DFT results

According to PBEsol, wz-GaN:Zn,Si with 8.33% Zn and 8.33% Si as percentages of all cation sites ((0001) film, equibiaxial strain -2%, one SQS realization (Ga40Zn4Si4N48), single polarization domain) (remark: not checked against measurements) has a stress-form piezoelectric constant (e33) of 0.49 C/m2, a stress-form piezoelectric constant (e31) of -0.65 C/m2, a stress-form piezoelectric constant (e15) of -0.39 C/m2 and a piezoelectric modulus e31,f of a laterally clamped film of -0.77 C/m2.
According to PBEsol, polar orthorhombic (Pca21) HfO2 with La on 3.12% of the cation sites and Ta on 3.12% of the cation sites (stress-free, one quasi-random Hf30LaTaO64 cell, single domain, axis 1 the long one and 3 along the polarization as counted from fluorite) (remark: not checked against measurements) has a stress-form piezoelectric constant (e33) of -1.43 C/m2, a stress-form piezoelectric constant (e31) of -1.72 C/m2, a stress-form piezoelectric constant (e32) of -1.42 C/m2, a stress-form piezoelectric constant (e15) of -0.24 C/m2 and a stress-form piezoelectric constant (e24) of 0.71 C/m2.
At the LDA level, orthorhombic Pca2₁ HfO2 (film orientation (101), biaxial strain +3%, domain state: single, tensor axes: 1 = long axis, 3 = P direction from the fluorite reference) (remark: not checked against measurements; functionals disagree widely) shows a stress-form piezoelectric constant (e33) of -1.69 C/m2.
According to HSE06, polar orthorhombic (Pca21) ZrO2 with Mg on 3.12% of the cation sites and W on 3.12% of the cation sites (stress-free, one quasi-random Zr30MgWO64 cell, single domain, axis 1 the long one and 3 along the polarization as counted from fluorite) (remark: not checked against measurements) has a stress-form piezoelectric constant (e33) of -1.67 C/m2, a stress-form piezoelectric constant (e31) of -2.80 C/m2, a stress-form piezoelectric constant (e32) of -2.02 C/m2, a stress-form piezoelectric constant (e15) of -0.44 C/m2 and a stress-form piezoelectric constant (e24) of 0.60 C/m2.
At the r2SCAN level, wz-GaN:Mg,Si with 16.7% Mg and 16.7% Si as percentages of all cation sites ((0001) film, equibiaxial strain +2%, one SQS realization (Ga32Mg8Si8N48), single polarization domain) (remark: not checked against measurements) shows a stress-form piezoelectric constant (e33) of 1.16 C/m2, a stress-form piezoelectric constant (e31) of -0.24 C/m2, a stress-form piezoelectric constant (e15) of -0.15 C/m2 and a piezoelectric modulus e31,f of a laterally clamped film of -0.57 C/m2.
At the r2SCAN level, substoichiometric polar Pca2_1 Hf0.5Zr0.5O2 with uncompensated oxygen vacancies occupying 6.25% of the O sublattice (σ = 0, Hf16Zr16O60 SQS (one configuration), monodomain, direction 1 = longest axis, direction 3 = +P defined from the fluorite structure) (remark: not checked against measurements) shows a stress-form piezoelectric constant (e33) of -1.98 C/m2, a stress-form piezoelectric constant (e31) of -1.45 C/m2, a stress-form piezoelectric constant (e32) of -1.51 C/m2, a stress-form piezoelectric constant (e15) of -0.23 C/m2 and a stress-form piezoelectric constant (e24) of 0.67 C/m2.
According to PBEsol, wurtzite GaN doped with 8.33% Dy on the cation sites (unstressed single-domain crystal, disorder represented by a single Ga44Dy4N48 quasirandom cell) (remark: not checked against measurements) has a stress-form piezoelectric constant (e33) of 1.04 C/m2, a stress-form piezoelectric constant (e31) of -0.49 C/m2, a stress-form piezoelectric constant (e15) of -0.29 C/m2 and a piezoelectric modulus e31,f of a laterally clamped film of -0.83 C/m2.
At the LDA level, wurtzite AlN doped with 33.3% La on the cation sites ((0001) film, equibiaxial strain 0%, one SQS realization (Al32La16N48), single polarization domain) (remark: not checked against measurements) shows a stress-form piezoelectric constant (e33) of 1.36 C/m2, a stress-form piezoelectric constant (e31) of -0.89 C/m2, a stress-form piezoelectric constant (e15) of -0.91 C/m2 and a piezoelectric modulus e31,f of a laterally clamped film of -1.50 C/m2.
At the PBEsol level, polar orthorhombic (Pca21) ZrO2 with Zn on 3.12% of the cation sites and compensating vacancies on 1.56% of the O sites ((001) thin film under -2% epitaxial strain, equal biaxial, one Zr31ZnO63 SQS supercell, single-domain, Cartesian 1 along the longest lattice vector of the polar cell, 3 along +P with fluorite as the zero of polarization) (remark: not checked against measurements; functionals disagree widely) shows a stress-form piezoelectric constant (e33) of -0.84 C/m2.
At the r2SCAN level, wurtzite GaN doped with 50% Sc on the cation sites ((0001) film, equibiaxial strain +1%, one SQS realization (Ga24Sc24N48), single polarization domain) (remark: not checked against measurements) shows a stress-form piezoelectric constant (e33) of 3.03 C/m2, a stress-form piezoelectric constant (e31) of -0.56 C/m2, a stress-form piezoelectric constant (e15) of -0.12 C/m2 and a piezoelectric modulus e31,f of a laterally clamped film of -3.35 C/m2.
At the PBEsol level, wz-GaN:Li,Hf with 2.08% Li and 4.17% Hf as percentages of all cation sites (unstressed single-domain crystal, disorder represented by a single Ga45Hf2LiN48 quasirandom cell) (remark: not checked against measurements) shows a stress-form piezoelectric constant (e33) of 0.88 C/m2, a stress-form piezoelectric constant (e31) of -0.44 C/m2, a stress-form piezoelectric constant (e15) of -0.28 C/m2 and a piezoelectric modulus e31,f of a laterally clamped film of -0.69 C/m2.
According to r2SCAN, wz-GaN:Mg,Si with 4.17% Mg and 4.17% Si as percentages of all cation sites (unstressed single-domain crystal, disorder represented by a single Ga44Mg2Si2N48 quasirandom cell) (remark: not checked against measurements) has a stress-form piezoelectric constant (e33) of 0.75 C/m2, a stress-form piezoelectric constant (e31) of -0.41 C/m2, a stress-form piezoelectric constant (e15) of -0.29 C/m2 and a piezoelectric modulus e31,f of a laterally clamped film of -0.60 C/m2.
At the LDA level, wurtzite ZnO doped with 33.3% Mg on the cation sites ((0001) film, equibiaxial strain 0%, one SQS realization (Zn32Mg16O48), single polarization domain) (remark: not checked against measurements) shows a stress-form piezoelectric constant (e33) of 1.45 C/m2, a stress-form piezoelectric constant (e31) of -0.67 C/m2, a stress-form piezoelectric constant (e15) of -0.50 C/m2 and a piezoelectric modulus e31,f of a laterally clamped film of -1.48 C/m2.
At the r2SCAN+rVV10 level, wurtzite Al0.75Sc0.25N doped with 2.08% B on the cation sites (unstressed single-domain crystal, disorder represented by a single Al35Sc12BN48 quasirandom cell) (remark: not checked against measurements) shows a stress-form piezoelectric constant (e33) of 2.28 C/m2, a stress-form piezoelectric constant (e31) of -0.71 C/m2, a stress-form piezoelectric constant (e15) of -0.23 C/m2 and a piezoelectric modulus e31,f of a laterally clamped film of -1.92 C/m2.
At the PBEsol level, wurtzite ZnO doped with 16.7% Mg on the cation sites ((0001) film, equibiaxial strain 0%, one SQS realization (Zn40Mg8O48), single polarization domain) (remark: not checked against measurements) shows a stress-form piezoelectric constant (e33) of 1.30 C/m2, a stress-form piezoelectric constant (e31) of -0.64 C/m2, a stress-form piezoelectric constant (e15) of -0.48 C/m2 and a piezoelectric modulus e31,f of a laterally clamped film of -1.31 C/m2.
According to LDA, polar orthorhombic (Pca21) ZrO2 with Ga on 6.25% of the cation sites and compensating vacancies on 1.56% of the O sites ((001) film at -1% biaxial strain, one quasi-random Zr30Ga2O63 cell, single domain, axis 1 the long one and 3 along the polarization as counted from fluorite) (remark: not checked against measurements) has a stress-form piezoelectric constant (e33) of -1.00 C/m2, a stress-form piezoelectric constant (e31) of 0.12 C/m2, a stress-form piezoelectric constant (e32) of -1.70 C/m2, a stress-form piezoelectric constant (e15) of 0.06 C/m2 and a stress-form piezoelectric constant (e24) of 1.15 C/m2.
At the PBEsol level, polar Pca2₁ HfO2 with cation-site fractions of 6.25% Al and 6.25% Nb ((001) thin film under 0% epitaxial strain, equal biaxial, one Hf28Al2Nb2O64 SQS supercell, single-domain, Cartesian 1 along the longest lattice vector of the polar cell, 3 along +P with fluorite as the zero of polarization) (remark: not checked against measurements) shows a stress-form piezoelectric constant (e33) of -1.45 C/m2, a stress-form piezoelectric constant (e31) of -2.24 C/m2, a stress-form piezoelectric constant (e32) of -1.63 C/m2, a stress-form piezoelectric constant (e15) of -0.39 C/m2 and a stress-form piezoelectric constant (e24) of 0.71 C/m2.
At the r2SCAN+rVV10 level, polar orthorhombic (Pca21) ZrO2 ((001) film at +3% biaxial strain, single domain, axis 1 the long one and 3 along the polarization as counted from fluorite) (remark: not checked against measurements) shows a stress-form piezoelectric constant (e33) of -2.57 C/m2, a stress-form piezoelectric constant (e31) of -3.83 C/m2, a stress-form piezoelectric constant (e32) of -2.47 C/m2, a stress-form piezoelectric constant (e15) of -0.73 C/m2 and a stress-form piezoelectric constant (e24) of 0.44 C/m2.
At the HSE06 level, wurtzite AlN with Sr on 12.5% of the cation sites and Si on 12.5% of the cation sites (stress-free, one quasi-random Al36Sr6Si6N48 cell, single domain) (remark: not checked against measurements) shows a stress-form piezoelectric constant (e33) of 1.07 C/m2, a stress-form piezoelectric constant (e31) of -0.42 C/m2, a stress-form piezoelectric constant (e15) of -0.36 C/m2 and a piezoelectric modulus e31,f of a laterally clamped film of -0.76 C/m2.
At the r2SCAN level, wurtzite AlN with Sc on 33.3% of the cation sites ((0001) film at -3% biaxial strain, one quasi-random Al32Sc16N48 cell, single domain) (remark: not checked against measurements) shows a stress-form piezoelectric constant (e33) of 1.41 C/m2, a stress-form piezoelectric constant (e31) of -0.77 C/m2, a stress-form piezoelectric constant (e15) of -0.47 C/m2 and a piezoelectric modulus e31,f of a laterally clamped film of -1.42 C/m2.
According to PBEsol, wurtzite Al0.67Sc0.33N with Mg on 2.08% of the cation sites and O on 2.08% of the anion sites (stress-free, one quasi-random Al31Sc16MgN47O cell, single domain) (remark: not checked against measurements) has a stress-form piezoelectric constant (e33) of 2.83 C/m2, a stress-form piezoelectric constant (e31) of -0.80 C/m2, a stress-form piezoelectric constant (e15) of -0.24 C/m2 and a piezoelectric modulus e31,f of a laterally clamped film of -2.95 C/m2.
At the r2SCAN level, wurtzite GaN doped with 16.7% In on the cation sites ((0001) film, equibiaxial strain +2%, one SQS realization (Ga40In8N48), single polarization domain) (remark: not checked against measurements) shows a stress-form piezoelectric constant (e33) of 1.09 C/m2, a stress-form piezoelectric constant (e31) of -0.25 C/m2, a stress-form piezoelectric constant (e15) of -0.20 C/m2 and a piezoelectric modulus e31,f of a laterally clamped film of -0.55 C/m2.
At the PBEsol level, wurtzite GaN doped with 8.33% B on the cation sites ((0001) film, equibiaxial strain -2%, one SQS realization (Ga44B4N48), single polarization domain) (remark: not checked against measurements) shows a stress-form piezoelectric constant (e33) of 0.33 C/m2, a stress-form piezoelectric constant (e31) of -0.60 C/m2, a stress-form piezoelectric constant (e15) of -0.38 C/m2 and a piezoelectric modulus e31,f of a laterally clamped film of -0.68 C/m2.
According to HSE06, polar orthorhombic (Pca21) HfO2 with Mn on 6.25% of the cation sites and compensating vacancies on 3.12% of the O sites (σ = 0, Hf30Mn2O62 SQS (one configuration), monodomain, direction 1 = longest axis, direction 3 = +P defined from the fluorite structure) (remark: not checked against measurements) has a stress-form piezoelectric constant (e33) of -1.05 C/m2, a stress-form piezoelectric constant (e31) of -1.61 C/m2, a stress-form piezoelectric constant (e32) of -1.35 C/m2, a stress-form piezoelectric constant (e15) of -0.27 C/m2 and a stress-form piezoelectric constant (e24) of 0.43 C/m2.
According to r2SCAN, wurtzite Al0.75Sc0.25N doped with 8.33% Ga on the cation sites ((0001) film, equibiaxial strain 0%, one SQS realization (Al32Sc12Ga4N48), single polarization domain) (remark: not checked against measurements) has a stress-form piezoelectric constant (e33) of 2.05 C/m2, a stress-form piezoelectric constant (e31) of -0.66 C/m2, a stress-form piezoelectric constant (e15) of -0.26 C/m2 and a piezoelectric modulus e31,f of a laterally clamped film of -1.66 C/m2.
At the LDA level, polar orthorhombic (Pca21) Hf0.5Zr0.5O2 with Al on 6.25% of the cation sites and compensating vacancies on 1.56% of the O sites ((111) film at +1% biaxial strain, one quasi-random Hf15Zr15Al2O63 cell, single domain, axis 1 the long one and 3 along the polarization as counted from fluorite) (remark: not checked against measurements) shows a stress-form piezoelectric constant (e33) of -1.32 C/m2, a stress-form piezoelectric constant (e31) of -1.29 C/m2, a stress-form piezoelectric constant (e32) of -1.60 C/m2, a stress-form piezoelectric constant (e15) of -0.22 C/m2 and a stress-form piezoelectric constant (e24) of 1.01 C/m2.
At the r2SCAN level, polar orthorhombic (Pca21) ZrO2 with Sc on 6.25% of the cation sites and compensating vacancies on 1.56% of the O sites ((111) thin film under -2% epitaxial strain, equal biaxial, one Zr30Sc2O63 SQS supercell, single-domain, Cartesian 1 along the longest lattice vector of the polar cell, 3 along +P with fluorite as the zero of polarization) (remark: not checked against measurements) shows a stress-form piezoelectric constant (e33) of -1.61 C/m2, a stress-form piezoelectric constant (e31) of -1.03 C/m2, a stress-form piezoelectric constant (e32) of -1.83 C/m2, a stress-form piezoelectric constant (e15) of -0.14 C/m2 and a stress-form piezoelectric constant (e24) of 0.76 C/m2.
According to HSE06, wurtzite AlN with Zn on 4.17% of the cation sites and Ta on 2.08% of the cation sites (stress-free, one quasi-random Al45Zn2TaN48 cell, single domain) (remark: not checked against measurements) has a stress-form piezoelectric constant (e33) of 1.58 C/m2, a stress-form piezoelectric constant (e31) of -0.59 C/m2, a stress-form piezoelectric constant (e15) of -0.32 C/m2 and a piezoelectric modulus e31,f of a laterally clamped film of -1.09 C/m2.
According to LDA, wurtzite AlN doped with 41.7% Sc on the cation sites ((0001) film, equibiaxial strain -2%, one SQS realization (Al28Sc20N48), single polarization domain) (remark: not checked against measurements) has a stress-form piezoelectric constant (e33) of 2.43 C/m2, a stress-form piezoelectric constant (e31) of -0.83 C/m2, a stress-form piezoelectric constant (e15) of -0.34 C/m2 and a piezoelectric modulus e31,f of a laterally clamped film of -2.67 C/m2.
According to PBEsol, polar orthorhombic (Pca21) ZrO2 with Y on 6.25% of the cation sites and Nb on 6.25% of the cation sites ((001) film at -2% biaxial strain, one quasi-random Zr28Y2Nb2O64 cell, single domain, axis 1 the long one and 3 along the polarization as counted from fluorite) (remark: not checked against measurements) has a stress-form piezoelectric constant (e33) of -0.92 C/m2, a stress-form piezoelectric constant (e31) of -0.85 C/m2, a stress-form piezoelectric constant (e32) of -1.86 C/m2, a stress-form piezoelectric constant (e15) of -0.04 C/m2 and a stress-form piezoelectric constant (e24) of 0.96 C/m2.
At the HSE06 level, Sc-doped, O-deficient Pca2_1 HfO2 with Sc on 6.25% of cation sites and O vacancies on 1.56% (charge-compensating) plus 3.12% (uncompensated) of the O sites (σ = 0, Hf30Sc2O61 SQS (one configuration), monodomain, direction 1 = longest axis, direction 3 = +P defined from the fluorite structure) (remark: not checked against measurements) shows a stress-form piezoelectric constant (e33) of -1.36 C/m2, a stress-form piezoelectric constant (e31) of -1.60 C/m2, a stress-form piezoelectric constant (e32) of -1.25 C/m2, a stress-form piezoelectric constant (e15) of -0.28 C/m2 and a stress-form piezoelectric constant (e24) of 0.50 C/m2.
At the r2SCAN+rVV10 level, Al-doped, O-deficient Pca2_1 HfO2 with Al on 6.25% of cation sites and O vacancies on 1.56% (charge-compensating) plus 1.56% (uncompensated) of the O sites (σ = 0, Hf30Al2O62 SQS (one configuration), monodomain, direction 1 = longest axis, direction 3 = +P defined from the fluorite structure) (remark: not checked against measurements) shows a stress-form piezoelectric constant (e33) of -1.51 C/m2, a stress-form piezoelectric constant (e31) of -1.87 C/m2, a stress-form piezoelectric constant (e32) of -1.40 C/m2, a stress-form piezoelectric constant (e15) of -0.45 C/m2 and a stress-form piezoelectric constant (e24) of 0.72 C/m2.